Calculated properties

| crystal | system | method | change in formation energy at a hydrostatic volume change of +1.5% (charge +2, Fermi level at the valence band top) [meV] | change in formation energy at +1% strain under uniaxial stress along [110] (charge +2, Fermi level at the valence band top) [meV] |
|---|---|---|---|---|
| InP | substitutional Tc impurity at the In site (TcIn), most favourable atomic arrangement for each defect charge | hybrid DFT (HSE06) | 48 | 78 |